Simulation summary

We ran ωB97M-V//r²SCAN+rVV10 on N adatom on amorphous InGaZnO4 with 6.9 OH/nm² (adsorbate loading of 0.86 per nm²) (remark: not checked against measurements; one small patch, and a learned potential made the glass; the surface is metastable, as it has a lower form; a bond of the surface opens) and found that its adsorption energy (negative if bound) is -1.66 eV and its adsorption energy (against half a free N2 molecule) is 3.35 eV. When a Cl atom (in Cl2HMoO2; bonded to Mo; accepting an H bond from O; one of 2 alike) of the adsorbed product of the step O-MoOCl3* + H2O → O-MoOCl2(OH)* + HCl (earlier: MoOCl4 binds at O-H and loses Cl as HCl) on SiO2(101) (α-cristobalite, single SiOH: 4.9 nm⁻²) (coverage = 0.61/nm2) is calculated with r²SCAN ΔSCF on r²SCAN+rVV10 geometries (remark: its lab check passed, but had no case like this; the product may have lower forms), the core-level Cl 2p3/2 binding energy (from the vacuum level of the adsorbate-free surface, calibrated to one measured line) is 204.41 eV.